Simulation summary

According to HSE06-D3(BJ)//r²SCAN+rVV10, the reaction [C6H6N]* + ZrCl4 → Cl* + [C6H6N]ZrCl3 at a full inhibitor layer of aniline (bound by aniline + OH* → C6H6N* + H2O; 4.2 per nm²), less one molecule per cell, on amorphous HfO$_{2}$ film surface with an areal OH density of 6.7/nm² (1.19 nm² supercell) (remark: not checked against measurements; in the adsorbed product the ligand only bridges to the surface; one patch of a glass that a learned potential made) has a reaction energy (from the separated reactants to the adsorbed products) of -0.83 eV.
At the HSE06-D3(BJ)//r²SCAN+rVV10 level, the reaction O-H* + HfCl4 → O-HfCl3* + HCl at a full inhibitor layer of (dimethylamino)trimethylsilane (bound by SiMe3(NMe2) + H* → SiC3H9* + C2H7N; 2.5 per nm²) on α-cristobalite SiO2(101) with 4.9 single silanols per nm² (1.63 nm² cell) (remark: not checked against measurements) shows a reaction energy (from the separated reactants to the adsorbed products) of 0.26 eV and a reaction energy (from the separated reactants to the separated products) of 0.45 eV.